Simulation summary

Calculations on C on O's site next to Zn on Ga's site in beta-Ga2O3 (space group C2/m) (charge 0, spin 1/2, on the Ga site with 4 O at a mean 1.84 Å and the O site with 3 Ga at a mean 1.87 Å, about C1 symmetry, nucleus: Ga with 3 O at 1.84 to 1.88 Å and 1 C at 1.99 Å, 1.99 Å from the atom with the most spin) with PBEsol on HSE06 geometries yield a quadrupole coupling eQVzz/h of ⁶⁹Ga of -31.4 MHz and a net spin on the atom (in its Voronoi cell) of 0.021 electrons.